DFT results

PtCs2TeO6 in #164
functional: DFT (PBEsol)
ΔHf: -1.27 eV/atom

Na2CsP in #225
functional: DFT (PBEsol)
ΔHf: -0.18 eV/atom

CuIn3 in Pm-3m
functional: DFT-LDA
remark: doubtful: it includes the strain energy of another functional's geometry
ΔHf: 0.20 eV/atom

Sc2Zn5Hg in Amm2
functional: MACE-MPA-0 (machine-learned potential)
ΔHf: -0.29 eV/atom

Hf2NbSe2Te4 in #156
functional: DFT (PBEsol)
remark: doubtful: it includes the strain energy of another functional's geometry
ΔHf: -0.65 eV/atom

Be2Ge2PSbAs2 in #1, P1 order with 58% unlike pairs
functional: DFT (PBEsol)
remark: doubtful: it relaxed to a cell whose proportions differ from the given one's by over 8%
ΔHf: -0.09 eV/atom

CuLuBaS3 in #63
functional: r2SCAN meta-GGA
ΔHf: -1.97 eV/atom

MgSnHfN in #63
functional: MS-B86bl
remark: doubtful: it includes the strain energy of another functional's geometry
ΔHf: -0.07 eV/atom

AlGa2Co6 in #12
functional: r2SCAN meta-GGA
ΔHf: -0.11 eV/atom

Au2Cr in #139
functional: BLYP
remark: doubtful: it includes the strain energy of another functional's geometry
ΔHf: 0.12 eV/atom

Mg5Cd2S7 in #160
functional: DFT (PBEsol)
ΔHf: -1.19 eV/atom

Zn4Au4Ge in #139
functional: HSE06 hybrid DFT
ΔHf: -0.07 eV/atom

TaCu3 in Pmmn
functional: r2SCAN meta-GGA
ΔHf: 0.11 eV/atom

Al4ScCa in #51
functional: DFT (PBEsol)
ΔHf: -0.39 eV/atom

Ga3InN3Sb in #156
functional: PET-OMAD-S (machine-learned potential)
ΔHf: -0.13 eV/atom

Ni3PdGeSi3 in #146
functional: N12
remark: doubtful: it includes the strain energy of another functional's geometry
ΔHf: -0.53 eV/atom

Zn2Cd2S3Se in #160
functional: DFT (PBEsol)
ΔHf: -0.66 eV/atom

GaLuY6O in #216
functional: SevenNet-0 (machine-learned potential)
ΔHf: -0.72 eV/atom

PbNi6Ti in #123
functional: r²SCAN+rVV10
ΔHf: -0.15 eV/atom

MnCr2PbSe6 in R3
functional: BLYP
remark: doubtful: it includes the strain energy of another functional's geometry
ΔHf: -0.40 eV/atom

Zr6CSn in #148
functional: DFT-LDA
ΔHf: -0.40 eV/atom

V6Al2C in Immm
functional: r2SCAN meta-GGA
remark: doubtful: it includes the strain energy of another functional's geometry
ΔHf: -0.32 eV/atom

Ga3In2P3Sb2 in #160
functional: PET-OMAD-S (machine-learned potential)
ΔHf: -0.15 eV/atom

Ni2LaSb2 in #139
functional: BEEF-vdW
ΔHf: -0.63 eV/atom